According to HSE, an Ir dopant on a Co site in rhombohedral ScRu2CoGa4 (space group No. 166) (1 in 4) has a DOS near EF (about ±0.4 eV) of 0.251 states/eV per atom.